Calculated properties

## wurtzite lithium fluoride
DFT (PBEsol) results
polycrystalline shear modulus in the Voigt-Reuss-Hill approximation: 20.41 GPa
Hill-averaged Young's modulus: 54.46 GPa
elastic tensor component C11: 84.56 GPa
elastic tensor component C12: 45.56 GPa
elastic tensor component C13: 42.37 GPa
lab value: LiF (Fm-3m): shear modulus 45 GPa, Young's modulus 110 GPa

## BiSb (Fm-3m)
MACE-MPA-0 (machine-learned potential) results
E_f: 0.0 eV atom⁻¹